Simulation summary

Task: estimate the r2SCAN meta-GGA result for LiIr₃ (No. 194).
Answer: net magnetization 0.30 μ_B/atom

Task: estimate the r²SCAN+rVV10 result for MgCr2O4 (Fd-3m).
Answer: net magnetization 0.00 μ_B/atom

Task: estimate the r²SCANh result for MnTi₂Cl₆ (No. 162).
Answer: net magnetization 0.11 μ_B/atom

Q: What does r2SCAN meta-GGA give for antifluorite Rh₂As?
A: The net magnetization is 0.00 μ_B/atom.